We ran LDA on EuGe2-type barium silicide and found that its electronic density of states near the Fermi level (within about 0.2 eV) is 0.369 states/eV per atom and its mean Fermi speed is 5.752 10⁵ m/s. When ZnAg₃ [P6₃/mmc, #194] is calculated with r2SCAN+SOC, the electronic density of states near the Fermi level (within about 0.2 eV) is 0.242 states/eV per atom. We ran LDA+U on ErHBr₂ [P6₃/mmc, #194] and found that its maximum local spin moment is 2.949 Bohr magnetons. When NiPSe [Pmn21] is calculated with r²SCAN, the calculated density is 5.889 g/cm3, the mean NN distance is 2.292 Å, the lattice constant a is 3.568 Å, the cell length b is 4.721 Å, the lattice parameter c is 5.646 Å and the mean distance between the nickel site and the 6 closest atoms is 2.368 Å. When LuBaO₆I [P312, #149] (under biaxial strain of +2% in the (0001) plane) is calculated with HSE06 (remark: without LO-TO splitting), the highest Γ-point phonon frequency is 707 1/cm. We ran HSE06 on Pt₂RuNb [P4/mmm, #123] and found that its electronic density of states near the Fermi level (within about 0.2 eV) is 0.513 states/eV per atom and its mean Fermi speed is 4.663 10⁵ m/s. We ran PBEsol on BaWO4 [P21/m] and found that its speed of sound (shear waves, polycrystal) is 2.447 km s⁻¹ and its Debye temperature derived from elastic moduli is 330.0 K. When TiVMo2O6 [R3] (+3.6% biaxial strain in the (0001) plane, other dimensions held) is calculated with r²SCAN (remark: doubtful: the cells may be in different spin or electronic states, so their differences needn't come from the stated change), the lowest q = 0 optical phonon frequency ν_opt (minus sign if imaginary) is 151.8 1/cm. When Ga₂MgSe₂Te₂ [C2, #5] is calculated with BEEF-vdW, the lowest q = 0 optical phonon frequency ν_opt (minus sign if imaginary) is 58.18 1/cm. We ran SCAN+rVV10 on HgInPTe [R3m] and found that its electronic density of states near the Fermi level (within about 0.2 eV) is 0.036 states/eV per atom. We ran r2SCANh on Cs4BaSr3Bi4 [I-42m] (+1.6% biaxial strain in the (001) plane, other dimensions held) and found that its theoretical minimum direct band gap is 1.458 eV. We ran HSE06 on Hf₄BN₃ [Pm-3m, #221] (remark: doubtful: it includes the strain energy of another functional's geometry) and found that its formation energy is -1.67 eV per atom. We ran r²SCAN on NiNbSi [P6₃mc, #186] and found that its formation energy is -0.58 eV per atom. When Zn₃SeTe₂ [P3m1, #156] is calculated with Stillinger-Weber (force field), the compression modulus is 69 GPa. When Al3As2N [Cmc21] is calculated with r²SCAN (remark: doubtful), the electron effective mass is 0.40 m₀. When Au₂ScAgSi₂ [Amm2, #38] is calculated with HSE03, the electronic density of states near the Fermi level (within about 0.4 eV) is 0.220 states/eV per atom.